formula, system, theory, remark, result
amorphous SiO2 with 4.1 OH groups/nm², "Si atom (in Cl2Si; bonded to 2 Cl, and to O and Si of the surface) of reacted SiCl2 (inserted into a surface Si-O bond), surface coverage 0.69 nm⁻²", HSE06 ΔSCF on r2SCAN+rVV10 geometries, "its lab check passed, but had no case like this; one small patch, and a learned potential made the glass; the surface is metastable, as it has a lower form; other products may be lower", Si 2p3/2 XPS peak position on a binding-energy scale zeroed at the adsorbate-free surface's vacuum level and calibrated with one measured line 108.57 eV; Si 2p3/2 relative binding energy (substrate line set to zero) -0.34 eV
amorphous HfO2 with 6.7 OH/nm², "reaction O-H* + Hf(NEtMe)4 → O-Hf(NEtMe)3* + HNEtMe (Hf(NEtMe)4 = tetrakis(ethylmethylamido)hafnium) at a full inhibitor layer of acetylacetone (enol) (bound by Hacac + OH* → C5H7O2* + H2O; 3.3 per nm²), A = 1.19 nm² per cell", optB88-vdW//r2SCAN+rVV10, "not checked against measurements; a surface atom is drawn up, over an unknown barrier; an unconfirmed saddle; crowded by its periodic images; one patch of a glass that a learned potential made", ΔE‡ (from the adsorbed state) 1.98 eV
amorphous InGaZnO4 of low density (4.75 g/cm³), "Ga atom (neighbours O at 1.85, 1.91 and 1.96 Å; H at 1.54 Å; nearest metal Zn at 3.19 Å; 1.54 Å from the defect) at interstitial H (charge -1; as H on metal; nearest metals Ga at 1.5 Å, Ga at 3.6 Å, Ga at 3.6 Å and Zn at 3.9 Å)", DFT (r2SCAN), such values missed their lab check; a learned potential made the glass; usually not the lowest form at this charge, ⁷¹Ga quadrupole coupling constant (C_Q) -32.2 MHz; electric field gradient asymmetry parameter 0.35
the reaction CH3C(C)CHC(CH3)CH2O* + O* → CH3C(C)CHC(CH3)CHO* + OH* on Ru(0001), -, rev-vdW-DF2, not checked against measurements, reaction energy at infinite separation of the adsorbed species 0.38 eV
c-Si, "aluminum-gold pair (Al_Si–Au_Si), charge +1, spin 1/2, about Cs symmetry, nucleus: Si with 3 Si at 2.34 to 2.36 Å and 1 Au at 2.42 Å, with the most spin", PBEsol on HSE06 geometries, -, local spin population from Voronoi analysis 0.149 electrons